Simulation summary

When P substituting for Co at the coincidence interface of Si-terminated CoSi2(111) with Ru(0001) (substituting on the most open Co site, one solute atom per 0.86 nm², matched at 7:13 surface cells, rotated by 5.2°, Ru strained by 2% and 2%) is calculated with r2SCAN (remark: not checked against measurements; an idealized interface, with no sites tried inside the Ru), the E_seg vs. substitutional solute in bulk CoSi₂ (E_seg < 0: segregation favored) is -0.40 eV.
We ran PBEsol on P at a Co site of the [001] Σ5 (310) symmetric tilt grain boundary in C1 (CaF2-type) CoSi₂ (0.89 nm² per solute atom) (remark: not checked against measurements) and found that its energy of the solute at its most stable segregation site minus that on a substitutional site in bulk CoSi₂ is -0.57 eV.
When Si substituting for Co at the coincidence interface of Si-terminated CoSi2(111) with β-Si3N4(0001) (one antisite atom per 0.49 nm², matched at 4:1 surface cells, rotated by 0°, Si3N4 strained by -1.2% and -1.2%) is calculated with RPBE (remark: not checked against measurements; an idealized interface, with no sites tried inside the Si3N4), the energy of the solute at its most stable segregation site minus that on a substitutional site in bulk CoSi₂ is -0.80 eV.
When Co-for-Si substitution at the Si-terminated CoSi₂(111)/N-terminated TaN(0001) (WC-type) CSL interface (antisite substitution for Si at a distance of 2.1 Å from the interface plane, one antisite per 0.86 nm², 7:12 surface-cell coincidence, 10.9° rotation, strain on TaN -2.2% and -2.2%) is calculated with r2SCAN (remark: not checked against measurements; an idealized interface, with no sites tried inside the TaN; a lower structure may exist; the clean interface may be only metastable), the E_seg vs. substitutional solute in bulk CoSi₂ (E_seg < 0: segregation favored) is -0.38 eV.